r²SCAN gives Au4La3 (space group R-3) a heat of formation of -0.9 eV/atom. r²SCAN predicts that TiCaSi2Se6 (space group R3) has a magnetic moment per atom of 0.0 μ_B/atom. r²SCAN+rVV10 gives the (110) surface of K16LiMgV8Mn6H48 (space group Fm-3m) a surface energy of 0.8 J/m². r²SCAN predicts that Mg3Ga2O4 (space group P-3m1) has a heat of formation of -2.2 eV/atom. r²SCAN predicts that Zr4RuSi4 (space group C2/m) has a shear modulus G of 102 GPa and a Young's modulus of elasticity of 253 GPa. r²SCAN predicts that the AlNi3H (111) surface (space group Pm-3m) (no spin) has a surface energy of 2.0 J/m². PBEsol+DMFT at 600 K with a fixed double counting, paramagnetic predicts that MnTiSi (space group P-62m) (double counting: fixed, bands: pbesol, kelvin: 600) has a DMFT gap in the paramagnetic phase of 0.0 eV, an effective mass enhancement from dynamical mean-field theory of 2.50, a γ_DMFT per f.u. of 18.0 mJ/(mol K²), a DMFT local moment m_loc on long timescales of 1.38 μ_B and a DMFT instantaneous local magnetic moment of 2.39 μ_B. r²SCAN+rVV10 gives Si2CO2 (space group C2) a magnetic moment per atom of 0.0 μ_B/atom. r²SCAN gives TcSc6O12 (space group R-3) (remark: the magnetic order is undecided) a magnetic moment per atom of 0.0 μ_B/atom. r²SCAN gives Ni6Zn2Li8O15 (space group I4/mmm) a computed band-gap energy of 0.0 eV. r²SCAN+rVV10 gives In2TeS5 (space group P21/c) a ρ of 4.42 g/cc, an energy above the convex hull of competing phases of 29 meV/atom and a cohesive energy of 3.35 eV/atom. r²SCAN gives Ti2Cu3TlSe5 (space group Cmcm) a largest atomic magnetic moment of 0.84 μ_B, a volume magnetization μ0M of 0.00 T and a lowest energy among non-FM spin configurations, referenced to FM of -3 meV per magnetic atom. r²SCAN+rVV10 predicts that VSF (space group P-1) has a ρ of 3.79 g/cc and a cohesive energy of 5.00 eV/atom. r²SCAN predicts that Hf2SrH6 (space group P4/nmm) has a largest atomic magnetic moment of 0.04 μ_B, a volume magnetization μ0M of 0.04 T and a magnitude of the spin polarization at the Fermi level of 12 %. r²SCAN+rVV10 predicts that VMn2S4 (space group Imma) has a magnetic moment per atom of 0.9 μ_B/atom. r²SCAN+rVV10 predicts that Li12Mo6O23(O2) (space group P1) (no spin) has a ρ of 3.16 g/cc and a cohesive energy of 5.18 eV/atom. r²SCAN predicts that GaGeO3 (space group P-31m) has a shear modulus G of 64 GPa and a Young's modulus of elasticity of 165 GPa. r²SCAN gives BiBaSbSe2 (space group Cm) a ρ of 5.66 g/cc, an energy above the convex hull of competing phases of 162 meV/atom and a cohesive energy of 3.34 eV/atom. r²SCAN+rVV10 gives HfGaSbO6 (space group P42nm) a computed band-gap energy of 3.3 eV. r²SCAN+rVV10 predicts that HfMg4N4 (space group Pnnm) has a ρ of 5.01 g/cc, an energy above the convex hull of competing phases of 78 meV/atom and a cohesive energy of 4.91 eV/atom. r²SCAN predicts that TeO3 (space group Fd-3m) has a shear modulus G of 99 GPa and a Young's modulus of elasticity of 236 GPa. r²SCAN+rVV10 predicts that BeO (space group F-43m) has a K0 of 228 GPa. In the lab, BeO (P63mc) shows a bulk modulus of 240 GPa. r²SCAN predicts that Re2Nb2Ba3K2O13 (space group Cmcm) has a magnetic moment per atom of 0.0 μ_B/atom. r²SCAN predicts that Bi4SnCa4 (space group P3m1) has an average volume per atom of 34 Å3/atom. r²SCAN gives Ba3Sb2P4 (space group P21) an average volume per atom of 32 Å3/atom. r²SCAN gives the Ir12SrBa3Na2K2Ge12 (001) surface (space group P4mm) a surface energy of 0.1 J/m². r²SCAN gives V3S4 (space group Pnnm) a shear modulus G of 71 GPa and a Young's modulus of elasticity of 162 GPa. r²SCAN+rVV10 gives CdMgSe2 (space group Pna21) a K0 of 52 GPa. r²SCAN predicts that ZrPdO3 (space group P-1) has a ρ of 5.98 g/cc, an energy above the convex hull of competing phases of 218 meV/atom and a cohesive energy of 5.92 eV/atom. r²SCAN predicts that IrMg3O6 (space group R3) has an average volume per atom of 10 Å3/atom. r²SCAN+rVV10 gives ArSe2 (space group P21) a magnetic moment per atom of 0.0 μ_B/atom. r²SCAN+rVV10 gives Mn2PdBi2 (space group F-43m) a ρ of 9.27 g/cc, an energy above the convex hull of competing phases of 108 meV/atom, a cohesive energy of 3.42 eV/atom and a total DOS at the Fermi energy of 0.32 per eV per atom.